Calculated properties

1. unterminated Ru(0001) vs. β-Si3N4(0001) functionalized with OH at 6.0/nm² and NH at 6.0/nm², initial uptake of bis(ethylcyclopentadienyl)ruthenium after the inhibitor acetylacetone (enol) (100 Pa; a full layer wherever it stays), partial pressure of the precursor: 10 Pa: transition-state theory on optB88-vdW//r²SCAN+rVV10 (no better than guessing on published processes) (remark: r2SCAN+rVV10 missed its lab check on sticking probabilities; first steps on ideal surfaces, not a film's selectivity; the slab has a lower form; this approach missed its lab check on selectivity; uptake on Ru(0001) is rough) log10 of the uptake rate on Ru(0001) over that on hydroxylated Si3N4 at 150 °C 16.3, log10 of the uptake rate on Ru(0001) over that on hydroxylated Si3N4 at 250 °C 11.9, log10 of the uptake rate on Ru(0001) over that on hydroxylated Si3N4 at 350 °C 8.9